Simulation summary

| Formula | Space group | System | Functional | Result |
|---|---|---|---|---|
| HfCuSi | Pnma | - | r²SCAN | ρ_calc 9.98 g/cc; decomposition energy ΔEd (compound minus competing phases) -37 meV per atom; cohesive energy per atom 5.61 eV per atom; density of states at the Fermi level 0.39 per eV per atom |
| GaGe2Si4As | I-42m | - | r²SCAN | ρ_calc 3.90 g/cc; decomposition energy ΔEd (compound minus competing phases) 120 meV per atom; cohesive energy per atom 4.01 eV per atom |
| KIrTe2 | R-3m | - | r2SCAN+rVV10 | ρ_calc 7.30 g/cc; decomposition energy ΔEd (compound minus competing phases) 43 meV per atom |
| BeWO4 | F-43m | - | r²SCAN | ρ_calc 3.58 g/cc; decomposition energy ΔEd (compound minus competing phases) 45 meV per atom; cohesive energy per atom 6.34 eV per atom |
| YbCu2Al | P63/mmc | - | r²SCAN | ρ_calc 7.66 g/cc; decomposition energy ΔEd (compound minus competing phases) 23 meV per atom; cohesive energy per atom 3.68 eV per atom; density of states at the Fermi level 0.79 per eV per atom |
| Mn2Fe2AsSe2 | P4/nmm | - | r²SCAN | ρ_calc 6.15 g/cc; decomposition energy ΔEd (compound minus competing phases) 62 meV per atom; cohesive energy per atom 3.90 eV per atom; density of states at the Fermi level 0.19 per eV per atom |
| Zn3InGe4O12 | R3 | - | r²SCAN | ρ_calc 6.24 g/cc; decomposition energy ΔEd (compound minus competing phases) 101 meV per atom; cohesive energy per atom 4.46 eV per atom; density of states at the Fermi level 0.06 per eV per atom |
| FePd2Cu | P4/mmm | - | r²SCAN | ρ_calc 10.19 g/cc; decomposition energy ΔEd (compound minus competing phases) 23 meV per atom; cohesive energy per atom 4.33 eV per atom; density of states at the Fermi level 0.52 per eV per atom |
| RuO2H | P21 | no spin | r²SCAN | ρ_calc 6.83 g/cc; cohesive energy per atom 4.58 eV per atom; density of states at the Fermi level 0.137 per eV per atom |
| Mn2SnO6 | P-31m | - | r2SCAN+U | ρ_calc 5.95 g/cc; decomposition energy ΔEd (compound minus competing phases) 3 meV per atom |
| MgNb3O8 | P1 | - | r²SCAN | ρ_calc 5.22 g/cc; decomposition energy ΔEd (compound minus competing phases) 35 meV per atom; cohesive energy per atom 6.53 eV per atom |
| La5AuTe4 | I4/m | - | r²SCAN | ρ_calc 6.93 g/cc; decomposition energy ΔEd (compound minus competing phases) 3 meV per atom; cohesive energy per atom 4.86 eV per atom; density of states at the Fermi level 0.42 per eV per atom |
| PbSnGeTe3 | P3m1 | - | r2SCAN+rVV10 | ρ_calc 7.00 g/cc; cohesive energy per atom 3.27 eV per atom |
| Ru2Rh2BeSi2 | Pnma | - | r²SCAN | ρ_calc 9.17 g/cc; decomposition energy ΔEd (compound minus competing phases) 63 meV per atom; cohesive energy per atom 5.88 eV per atom; density of states at the Fermi level 0.41 per eV per atom |
| Li2AuTaTe4 | P-42m | - | r²SCAN | ρ_calc 5.50 g/cc; decomposition energy ΔEd (compound minus competing phases) 22 meV per atom; cohesive energy per atom 3.57 eV per atom |
| Sn2O | Imma | - | r²SCAN | ρ_calc 4.21 g/cc; decomposition energy ΔEd (compound minus competing phases) 380 meV per atom; cohesive energy per atom 3.68 eV per atom; density of states at the Fermi level 0.01 per eV per atom |